The zirconium–zirconium complex (Zr_{Al}–Zr_{Al}) in AlN (aluminum nitride) (charge +1, spin 1/2, about Cs symmetry, nucleus: N with 3 Al at 1.87 to 1.89 Å and 1 Zr at 2.09 Å, 2.09 Å from the atom with the most spin, mean of 2 alike) was studied in r2SCAN on HSE06 geometries (remark: in a test radical the isotropic part was over 25% off the all-electron value), where its ¹⁴N isotropic hyperfine coupling constant equals 9.34 MHz and its nitrogen-14 anisotropic hyperfine parameter (A∥ − a)/2 equals 1.87 MHz.

Within PBEsol on HSE06 geometries, the calcium–tin complex (Ca_{Ga}–Sn_{Ga}) in GaN (gallium nitride) (charge +1, spin 1/2, about C1 symmetry, nucleus: N with 4 Ga at 1.92 to 1.96 Å, 2.87 Å from the atom with the most spin) is found to have a ¹⁴N isotropic hyperfine coupling constant of 2.06 MHz, a nitrogen-14 anisotropic hyperfine parameter (A∥ − a)/2 of 3.29 MHz, an e²Qq/h (¹⁴N) of 0.29 MHz and a site spin magnetisation (Voronoi-cell integration) of 0.062 electrons.

The magnesium–nitrogen complex (Mg_{B}–N_{B}) in hexagonal boron nitride (at the measured lattice, charge +2, spin 1/2, about C1 symmetry, nucleus: N with 3 B at 1.43 to 1.45 Å, 2.4 Å from the atom with the most spin) was studied in r2SCAN on HSE06 geometries (remark: in a test radical the isotropic part was over 25% off the all-electron value), where its ¹⁴N isotropic hyperfine coupling constant equals 8.05 MHz and its nitrogen-14 anisotropic hyperfine parameter (A∥ − a)/2 equals 2.85 MHz.